Calculated properties

compound  system  method  remark  result
HCOOH on F-precovered Mo(110) (10.7 F/nm²)  1.12 nm² cell  rev-vdW-DF2  the layer rearranges into a higher form than its reference, and a lower one may exist; the layer has a lower arrangement that the search missed  shortest O-Mo distance (adsorbate O, surface Mo) 2.12 Å; shortest C-Mo distance (adsorbate C, surface Mo) 2.33 Å; max. O-C bond length (adsorbate) 1.46 Å; intramolecular C–H bond length of the adsorbed species 1.10 Å; intramolecular O–H bond length of the adsorbed species 0.98 Å
H$_{2}$O adsorbed on the clean β-Mo$_{2}$N(001) surface  coverage 0.69 per nm², intact  r2SCAN+rVV10  the surface is metastable, as it has a lower form  shortest adsorbate–surface O–Mo distance 2.28 Å; largest O-H bond length change upon adsorption 0.009 Å